Calculated properties

bcc Nb, substitutional platinum atom (PtNb) by RPBE (remark: the same calculation in PBEsol missed its lab check) => defect relaxation volume -4.4 Å^3, strain derivative of the formation energy under tensile biaxial strain in the (110) plane 23 meV/%, dE_f/dε (uniaxial stress ∥ [100], tensile ε > 0) 13 meV/%